Simulation summary

We ran TASK on Mn2Au4Pd3 (C2/m) (remark: not the ground state) and found that its magnetization M is 1.04 μ_B/atom.
We ran r2SCAN+rVV10 on the (11-20) face of Ba1 F6 Os1 (R-3m, no. 166) (3.8-Å-thick slab) and found that its IP is 5.14 eV.
When Fe2PtNi (I4/mmm) is calculated with r2SCAN+rVV10, the magnetization M is 1.76 μ_B/atom.
When Bi1 La3 S2 (P-3m1, no. 164) is calculated with DFT-PBEsol (remark: without LO-TO splitting), the highest-frequency Γ mode without LO–TO splitting is 248 cm^-1.
We ran DFT-HSE06 on Mg substituting for Ti in TiNbSi (P31m) (1 in 9) and found that its substitution energy E_sub is 0.94 eV.
We ran DFT-r2SCAN on an Au_Pt center (14-fold site) in Mg4 Pt3 (R-3m, no. 166) (substitution level 1/12) and found that its substitution energy E_sub is 0.48 eV.
When Ge substituting for Al (next to 6 Al and 6 Ti) in TiAl2 (I41/amd) (1 in 16) is calculated with HISS, the mean density of states in a window of roughly ±0.4 eV centred on E_F is 0.324 states/eV per atom.
When Y substituting for Hf in HfGeO4 (I41/a) (1 in 4) is calculated with DFT-r2SCAN, the total spin moment per cell is 1 Bohr magnetons and the largest single-site spin moment (m_max) is 0.121 Bohr magnetons.